Computed values

DFT (r2SCAN) predicts that PbSrHfS4 (Cmmm) has a volume of 26 Å³/atom.
DFT (r2SCAN) predicts that Cs3KNa2P3H3 (R3) has a volume of 29 Å³/atom.
PET-MAD-S 1.6 (machine-learned potential) gives Hf3TaSiC (Aem2) a volume of 16 Å³/atom.
r²SCAN+D3(BJ) gives Nb2Mo2S7Se (Cm) a volume of 19 Å³/atom.
PET-MAD-S 1.6 (machine-learned potential) predicts that LaPtSiGe (Amm2) has a volume of 20 Å³/atom.
PET-OMat-S (machine-learned potential) predicts that Sc3BiSeS5 (P21/m) has a volume of 22 Å³/atom.
DFT (r2SCAN) predicts that Tl3AsSeS2 (Cm) has a volume of 29 Å³/atom.
PET-OMAD-S (machine-learned potential) predicts that Ag6Cd2HgSn3S6Se6 (P1) has a volume of 25 Å³/atom.
PET-MAD-S 1.6+D3(BJ) (machine-learned potential) gives gallium vanadate (P2/c) a volume of 10 Å³/atom.
SevenNet-l3i5 (machine-learned potential) predicts that Ca2Ge3O8 (C2/m) has a volume of 12 Å³/atom.
PET-OMat-S (machine-learned potential) predicts that Sc3Pt4In (R-3m) has a volume of 18 Å³/atom.
PET-OMat-S (machine-learned potential) predicts that MgScHfFe (P4mm) has a volume of 19 Å³/atom.
SevenNet-0 (machine-learned potential) gives Nb2CN (Imm2) a volume of 12 Å³/atom.
hybrid DFT (HSE06) predicts that SrRuTeO6 (P312) has a volume of 14 Å³/atom.
DFT (r2SCAN) predicts that PbS2 (Pa-3) has a volume of 28 Å³/atom.
HSE12 predicts that Sr3AlO (Pm-3m) has a volume of 28 Å³/atom.